First-principles data

the mean of r²SCAN and BEEF-vdW gives oxygen on Ir(111) at -4.5% strain an adsorption energy ΔE_O at θ = 1/4 ML of -1.35 eV, an E_ads(O) from 1/4 to 1/2 ML of -0.991 eV, a ΔΦ at 1/4 ML of 0.38 eV, an O–surface stretching frequency at 1/4 ML of 528 cm⁻¹ and an energy change ΔE for reversing the order of the top two layers beneath an oxygen adlayer of 0.00 eV atom⁻¹.
the mean of r²SCAN and BEEF-vdW predicts that the O-covered Os–Pt–Os(0001) surface under a strain of +4% has an adsorption energy ΔE_O at θ = 1/4 ML of -3.22 eV, an E_ads(O) from 1/4 to 1/2 ML of -2.70 eV, a differential adsorption energy of oxygen on going from 1/2 to 1 monolayer of -2.10 eV, a ΔΦ at 1/4 ML of -0.23 eV, an O–surface stretching frequency at 1/4 ML of 391 cm⁻¹ and an energy change ΔE for reversing the order of the top two layers beneath an oxygen adlayer of -0.16 eV atom⁻¹.
the mean of r²SCAN and BEEF-vdW predicts that oxygen chemisorbed on a one-atom-thick rhodium overlayer on the (111) face of iridium at +2 percent strain has an adsorption energy ΔE_O at θ = 1/4 ML of -2.05 eV, a ΔΦ at 1/4 ML of 0.41 eV and an energy change ΔE for reversing the order of the top two layers beneath an oxygen adlayer of 0.18 eV atom⁻¹.
r²SCAN (VASP) predicts that O/Re(0001) (ε = +3%) has an adsorption energy ΔE_O at θ = 1/4 ML of -3.97 eV, an E_ads(O) from 1/4 to 1/2 ML of -3.89 eV, a ΔΦ at 1/4 ML of 0.022 eV and an O–surface stretching frequency at 1/4 ML of 528 cm⁻¹.
the mean of r²SCAN and BEEF-vdW predicts that O* on the Al monolayer of Al/Os/Ir(111) has an adsorption energy ΔE_O at θ = 1/4 ML of -4.84 eV, an E_ads(O) from 1/4 to 1/2 ML of -4.78 eV, a differential adsorption energy of oxygen on going from 1/2 to 1 monolayer of -4.92 eV, a ΔΦ at 1/4 ML of 0.28 eV, an O–surface stretching frequency at 1/4 ML of 480 cm⁻¹ and an energy change ΔE for reversing the order of the top two layers beneath an oxygen adlayer of 0.97 eV atom⁻¹.
RPA (VASP) predicts that O/Ni(111) (ε = +4%) has an adsorption energy ΔE_O at θ = 1/4 ML of -2.37 eV and an E_ads(O) from 1/4 to 1/2 ML of -1.57 eV.
PET-MAD (a learned potential) gives chemisorbed O on 1 ML of V on Os-covered Ni(111) strained by +4% an adsorption energy ΔE_O at θ = 1/4 ML of -6.07 eV, an E_ads(O) from 1/4 to 1/2 ML of -5.58 eV, a differential adsorption energy of oxygen on going from 1/2 to 1 monolayer of -4.43 eV and an O–surface stretching frequency at 1/4 ML of 572 cm⁻¹.
PET-MAD (a learned potential) gives O/Cu(111) (ε = +2.7%) an adsorption energy ΔE_O at θ = 1/4 ML of -2.84 eV, an E_ads(O) from 1/4 to 1/2 ML of -1.59 eV, a differential adsorption energy of oxygen on going from 1/2 to 1 monolayer of 0.137 eV and an O–surface stretching frequency at 1/4 ML of 443 cm⁻¹.
HSE06 (our DFT code, free layers: 2, k points: 12, layers: 4, vacuum ang: 18) gives oxygen on a monolayer of Pt on Au(111) an adsorption energy ΔE_O at θ = 1/4 ML of -1.50 eV and a ΔΦ at 1/4 ML of -0.04 eV.
the mean of r²SCAN and BEEF-vdW predicts that O/Pt(111) (ε = +2.5%) has an adsorption energy ΔE_O at θ = 1/4 ML of -1.30 eV, an E_ads(O) from 1/4 to 1/2 ML of -0.859 eV, a differential adsorption energy of oxygen on going from 1/2 to 1 monolayer of 0.17 eV, an O–surface stretching frequency at 1/4 ML of 425 cm⁻¹ and an energy change ΔE for reversing the order of the top two layers beneath an oxygen adlayer of 0.00 eV atom⁻¹.
r²SCAN (our DFT code, free layers: 2, k points: 12, layers: 6, vacuum ang: 18) gives O/Ru(0001) (ε = -2.5%) an adsorption energy ΔE_O at θ = 1/4 ML of -2.96 eV and a ΔΦ at 1/4 ML of 0.13 eV.
r²SCAN (our DFT code, free layers: 2, layers: 4) gives oxygen on a monolayer of Be on Cu on Be(0001) at +6.7% strain an adsorption energy ΔE_O at θ = 1/4 ML of -4.88 eV and an E_ads(O) from 1/4 to 1/2 ML of -4.98 eV.